the third transition state in the aqueous cleavage of the Si-N bond of Si(NHSiH3)2(NH2)-NHSiH3 (a cluster model of silicon nitride) by F⁻ with NH4⁺ (3 further explicit waters, etchant at 1 mol/L, its parts already together, associative path; at this point: H transfer) was studied in B3LYP-D4/C-PCM, where its Si-N distance (bond to the leaving group) equals 1.918 Å and its magnitude of the imaginary frequency equals 1118 cm-1. Within DFT-PBEsol, zinc blende ZnO doped with 41.7% Ca on the cation sites (stress-free, one quasi-random Zn28Ca20O48 cell) (remark: not checked against measurements) is found to have an energy relative to the wurtzite phase of 41.6 meV per formula unit. a supported Sb_6 cluster on bare GaAs(110) (lowest form found, unreacted with the surface) was studied in HSE06+D3(BJ)//r2SCAN+rVV10 (remark: the same calculation in r2SCAN+rVV10 missed its lab check), where its binding energy per atom against isolated adatoms (positive if bound) equals 1.02 eV, its binding energy per atom against free atoms (positive if bound) equals 3.10 eV and its energy to split into adsorbed clusters of 4 and 2 atoms equals 1.36 eV. The reaction O-VCl3* + H2O → O-VCl2(OH)* + HCl (co-reactant's ligand exchange; following O-H* + VCl4 → O-VCl3* + HCl; the grafted V is bonded to one O and one OH of the surface) on α-cristobalite SiO$_{2}$(101) surface with a single-silanol density of 4.9 nm⁻² (1.63 nm² cell) was studied in transition-state theory on HSE06-D3(BJ)//r2SCAN+rVV10 with a ωB97M-V cluster correction (remark: r2SCAN+rVV10 missed its lab check on barriers; the products lie above the transition state), where its log10 of the rate constant of crossing the barrier in s⁻¹ (from the adsorbed state, 400 °C) equals 6.8.